Computed values

rock-salt ScBi (space group No. 225), conduction electrons; HSE06+SOC; 300 K Seebeck coefficient when doped to 1e+18 carriers per cubic centimeter: -6 μV/K; 300 K Seebeck coefficient when doped to 1e+19 carriers per cubic centimeter: -6 μV/K; 300 K Seebeck coefficient when doped to 1e+20 carriers per cubic centimeter: -6 μV/K; 300 K Seebeck coefficient when doped to 1e+21 carriers per cubic centimeter: -5 μV/K
BaPtF6 (space group No. 166), p-type conduction; HSE06+SOC (remark: The holes are so heavy that they may hop rather than move in bands, which the calculation assumes); 300 K Seebeck coefficient when doped to 1e+18 carriers per cubic centimeter: 822 μV/K; 300 K Seebeck coefficient when doped to 1e+19 carriers per cubic centimeter: 623 μV/K; 300 K Seebeck coefficient when doped to 1e+20 carriers per cubic centimeter: 424 μV/K; 300 K Seebeck coefficient when doped to 1e+21 carriers per cubic centimeter: 224 μV/K